Sr2Rh2Zn (Immm)
functional: r2SCAN
bulk modulus K: 67 GPa

monoclinic tin selenide (Sn5Se4) (P21/c, #14)
functional: r²SCAN+rVV10
bulk modulus K: 28 GPa

monoclinic Mg2Ge2AsP3 (C2, #5)
functional: r²SCAN+rVV10
bulk modulus K: 70 GPa

rhombohedral Sc2SbTe (R-3m, #166)
functional: r²SCAN+rVV10
bulk modulus K: 70 GPa

monoclinic scandium titanium germanide (Sc2Ti3Ge4) (P21/c, #14)
functional: r2SCAN
bulk modulus K: 114 GPa

orthorhombic cesium copper magnesium sulfide (CsCuMgS2) (Cmme, #67)
functional: r2SCAN
bulk modulus K: 26 GPa

orthorhombic intermetallic Zr2Be2Tl (Cmmm, #65)
functional: r2SCAN
bulk modulus K: 106 GPa

ZrSnTe4 (Cmc21)
functional: r²SCAN+rVV10
bulk modulus K: 26 GPa

SnNbO4 (Cm)
functional: r2SCAN
bulk modulus K: 157 GPa

orthorhombic intermetallic AcHg2In (Cmcm, #63)
functional: r²SCAN+rVV10
bulk modulus K: 58 GPa

Cu3(PO4)2 (P-1)
functional: r²SCAN+U
bulk modulus K: 93 GPa

orthorhombic strontium lanthanum gallate (P212121, #19)
functional: r2SCAN
bulk modulus K: 103 GPa